First-principles data

An isolated Ca impurity in Zr2AlC MAX phase (space group P63/mmc, no. 194) was studied in r2SCAN meta-GGA, where its heat of solution of Ca at saturation equals 1.07 eV and its change of volume by one atom of Ca equals 7.2 Å³.